First-principles data

compound & symmetry & case & method & remark & result \\
\hline
low quartz (silica) & - & C_O–N_O, charge +1, C1 symmetry, atom: the defect's C, with 1 N and 2 Si as neighbours & r²SCAN & - & Einstein frequency along the stiffest axis (all other atoms fixed) 1085 cm⁻¹; Einstein wavenumber along the intermediate principal axis (all other atoms fixed) 793 cm⁻¹; ν̃_E (softest axis, all other atoms fixed) 544 cm⁻¹ \\
monoclinic hafnium oxide & - & Si_Hf–Y_Hf, charge -1, C1 symmetry, atom: the defect's Si, with 4 O as neighbours & r²SCAN & the structure may be metastable in r2SCAN & Einstein frequency along the stiffest axis (all other atoms fixed) 674 cm⁻¹; Einstein wavenumber along the intermediate principal axis (all other atoms fixed) 627 cm⁻¹; ν̃_E (softest axis, all other atoms fixed) 513 cm⁻¹ \\
diamond cubic silicon & Fd-3m, cubic & point defect Beᵢ, charge +2, Td symmetry, atom: the defect's Be, with 10 Si as neighbours & PBEsol at r²SCAN's lattice & - & ωE (stiffest axis, all other atoms clamped, 64-site cell, 1 k-point) 246 cm⁻¹ \\
beta-Si3N4 & P63/m & Hf on Si's site next to interstitial O, charge -2, C1 but nearly Cs symmetry, atom: the defect's O, with 1 Si and 1 Hf as neighbours & r²SCAN & - & Einstein frequency along the stiffest axis (all other atoms fixed) 823 cm⁻¹; Einstein wavenumber along the intermediate principal axis (all other atoms fixed) 482 cm⁻¹; ν̃_E (softest axis, all other atoms fixed) 276 cm⁻¹ \\
4H-silicon carbide & - & C_Si–Cᵢ, 4H polytype, charge -1, Cs symmetry, atom: the other of the defect's two C, with 3 C as neighbours & r²SCAN & - & Einstein frequency along the stiffest axis (all other atoms fixed) 1057 cm⁻¹; Einstein wavenumber along the intermediate principal axis (all other atoms fixed) 879 cm⁻¹; ν̃_E (softest axis, all other atoms fixed) 423 cm⁻¹ \\